First-principles data

- K2NiF4-type Ba<sub>2</sub>RuO<sub>4</sub>: r2SCAN+rVV10 (remark: the magnetic order is undecided) largest atomic moment 1.12 μB, magnetisation 0.22 T, size of the spin polarisation at Fermi level 92 %, lead of parallel spins over the best other order 2 meV per magnetic atom
- BaAl<sub>3</sub> intermetallic [No. 47]: r²SCAN largest atomic moment 0.06 μB, magnetisation 0.02 T, size of the spin polarisation at Fermi level 5 %
- rock-salt cerium nitride: r2SCAN+rVV10 largest atomic moment 0.56 μB, magnetisation 0.24 T, size of the spin polarisation at Fermi level 64 %, lead of parallel spins over the best other order 5.5 meV per magnetic atom
- Lu<sub>5</sub>Pt<sub>2</sub>In intermetallic [No. 140]: r²SCAN largest atomic moment 0.03 μB, magnetisation 0.02 T, size of the spin polarisation at Fermi level 6 %
- Th2VN3 [Immm]: r²SCAN largest atomic moment 1.25 μB, magnetisation 0.00 T, size of the spin polarisation at Fermi level 0.0 %, lead of parallel spins over the best other order -83.5 meV per magnetic atom
- Mn7Hg2Al10 [P4/nmm]: r²SCAN largest atomic moment 3.19 μB, magnetisation 0.00 T, size of the spin polarisation at Fermi level 0.0 %, lead of parallel spins over the best other order -34.8 meV per magnetic atom
- Hf<sub>4</sub>Rh<sub>4</sub>Hg<sub>3</sub> intermetallic [No. 107]: r2SCAN+rVV10 largest atomic moment 0.23 μB, magnetisation 0.03 T, size of the spin polarisation at Fermi level 2 %, lead of parallel spins over the best other order 11 meV per magnetic atom
- MnRuAs (manganese ruthenium arsenide) [No. 189]: r²SCAN largest atomic moment 3.90 μB, size of the spin polarisation at Fermi level 50 %, lead of parallel spins over the best other order 37 meV per magnetic atom
- manganese carbodiimide [No. 166]: r²SCAN largest atomic moment 4.19 μB, magnetisation 0.00 T, lead of parallel spins over the best other order -65 meV per magnetic atom
- Gd<sub>4</sub>RuP<sub>3</sub> (gadolinium ruthenium phosphide) [No. 221]: r²SCAN (remark: the magnetic order is undecided) largest atomic moment 7.01 μB, magnetisation 1.72 T, size of the spin polarisation at Fermi level 45 %
- Sr<sub>8</sub>Mn<sub>8</sub>O<sub>21</sub> (strontium manganese oxide) [No. 25]: r2SCAN+U largest atomic moment 3.06 μB, magnetisation 0.00 T, lead of parallel spins over the best other order -130 meV per magnetic atom
- CaMn<sub>4</sub>Al<sub>8</sub> intermetallic [No. 139]: r²SCAN largest atomic moment 2.83 μB, magnetisation 0.00 T, size of the spin polarisation at Fermi level 0.0 %, lead of parallel spins over the best other order -15 meV per magnetic atom